Simulation summary

TiPt3S6Te2 (P3m1) / rVV10 / magnetic moment: 0.03 μB per atom